First-principles data

bare Ru(0001), inhibitor layer of N,N-dimethylaniline (bound by PhNMe2 → C8H10N* + ½ H2), 1.57 nm² cell, 0.6 molecules per nm² by r²SCAN+rVV10 -> average nitrogen–ruthenium distance for the bonds that attach the adsorbate to the surface 2.18 angstrom, average carbon–ruthenium distance for the bonds that attach the adsorbate to the surface 2.30 angstrom, mean net Bader charge of the largest adsorbed fragment per molecule -0.55 e, supercell dipole moment change from the uninhibited surface, positive when the positive end points to the vacuum 0.91 e Å